Computed values

[HSE] monoclinic ZrO2 in #14, H_i–Al_Zr pair, charge +1, spin 1/2, about C1 symmetry, nucleus: O with 3 Zr at 2.14 to 2.23 Å, with the most spin (remark: a lower, rearranged state exists): p-projected spin magnetization within the atom's PAW sphere = 0.636 electrons
[HSE] HfO2 in #29, Si_Hf–Mg_Hf pair, charge -1, spin 1/2, about C1 symmetry, nucleus: O with 1 Si at 1.75 Å and 1 Hf at 2.44 Å, with the most spin (remark: this charge is never the stable one; the electron may be partly the host's own): p-projected spin magnetization within the atom's PAW sphere = 0.612 electrons